{"compound": "ZrAsP", "space_group": "Pnma", "method": "r²SCAN", "G-modulus [GPa]": 78, "tensile modulus [GPa]": 192}
{"compound": "VCr₂C₂H", "space_group": "P3̄m1", "method": "PBEsol", "G-modulus [GPa]": 194, "tensile modulus [GPa]": 476}
{"compound": "Cr₄TiAs₃S", "space_group": "C2/m", "method": "PBEsol", "G-modulus [GPa]": 99, "tensile modulus [GPa]": 245}
{"compound": "Bi₂Hg₃Sb₂", "space_group": "R3̄m", "method": "r2SCAN+D4", "G-modulus [GPa]": 12, "tensile modulus [GPa]": 32}
{"compound": "neodymium tantalate", "space_group": "P2₁/c", "method": "r²SCAN", "G-modulus [GPa]": 50, "tensile modulus [GPa]": 136}
{"compound": "RaCl2", "space_group": "Pnma", "method": "r2SCAN+rVV10", "G-modulus [GPa]": 13, "tensile modulus [GPa]": 35}
{"compound": "TlAsTeO₆", "space_group": "Imma", "method": "r²SCAN", "G-modulus [GPa]": 100, "tensile modulus [GPa]": 244}
{"compound": "potassium dihydrogen vanadate", "space_group": "P2₁", "method": "r²SCAN", "G-modulus [GPa]": 8, "tensile modulus [GPa]": 22}